First-principles data

Ti₄Ir₃ in I4/mmm, No. 139, double counting: fixed, bands: pbesol, kelvin: 600
functional: PBEsol+DMFT at 600 K with a fixed double counting, paramagnetic
E_g (DMFT, paramagnetic): 0.0 eV
ratio of the DMFT effective mass to the band mass: 1.12
γ per formula unit (DMFT): 24.8 mJ/(mol K²)
largest PM-state long-lived site magnetic moment along one axis calculated with DMFT: 0.15 μB
largest instantaneous local magnetic moment along one axis from DMFT: 1.61 μB

CaCdZn₂Te₄ in I-42m, No. 121
functional: HSE06 with spin-orbit coupling
theoretical band-gap energy: 1.9 eV

LaCoO3 in C2/c
functional: HSE06
theoretical band-gap energy: 2.4 eV
observed: LaCoO3 (R-3c): band gap = 0.3 eV

Sc₆Ni₂Pd in Immm, No. 71, (010) surface, without spin polarization
functional: r2SCAN
surface formation energy: 1.4 J/m²